harmonic transition-state theory on optB88-vdW//rev-vdW-DF2 predicts that the H-transfer step from adsorbed N₂H₄ to the Rh(111) surface, N₂H₄* → NH₂NH* + H* (remark: the same calculation in rev-vdW-DF2 missed its lab check on barriers) has a log10 of the forward rate constant in s⁻¹ (200 °C) of 5.6, a log10 of the forward rate constant in s⁻¹ (300 °C) of 6.9, a log10 of the forward rate constant in s⁻¹ (400 °C) of 7.8, a log10 of the backward rate constant in s⁻¹ (300 °C, per site at unit coverages) of 3.4 and a log10 of the reaction probability per collision from the gas (300 °C) of 0.0. harmonic transition-state theory on rev-vdW-DF2 gives the H-transfer step from adsorbed CHCOH to the Co(0001) surface, CHCOH* → CHCO* + H* (remark: this method missed its lab check on barriers) a log10 of the forward rate constant in s⁻¹ (200 °C) of 5.1, a log10 of the forward rate constant in s⁻¹ (300 °C) of 6.5, a log10 of the forward rate constant in s⁻¹ (400 °C) of 7.5, a log10 of the backward rate constant in s⁻¹ (300 °C, per site at unit coverages) of 3.0 and a log10 of the reaction probability per collision from the gas (300 °C) of 0.0.